Simulation summary

Mn substituting for Ni at the coincidence interface of Si-terminated NiSi2(111) with O-terminated α-quartz SiO2(0001), one solute atom per 0.88 nm², matched at 7:4 surface cells, rotated by 19.1°, SiO2 strained by 2.4% and 2.4%
functional: GGA-PBEsol
remark: the same calculation in r2SCAN missed its lab check; an idealized interface, with no sites tried inside the SiO2; the partner has distorted; the conductor would break within itself first; the bare oxygen-rich face may have a lower form
Rice-Wang change in the work of separation per solute atom (negative if embrittling) (solute on the NiSi2 fracture surface): 0.53 eV

Ru substituting for Cu at the coincidence interface of Al-terminated θ-CuAl2(001) with TiN(001), one solute atom per 0.72 nm², matched at 1:4 surface cells, rotated by 0°, TiN strained by 0.3% and 0.3%
functional: r²SCAN
remark: this method missed its lab check; an idealized interface, with no sites tried inside the TiN
Rice-Wang change in the work of separation per solute atom (negative if embrittling) (solute on the TiN fracture surface): 5.94 eV
change in the work of separation per area (solute on the TiN fracture surface): 1.32 J/m²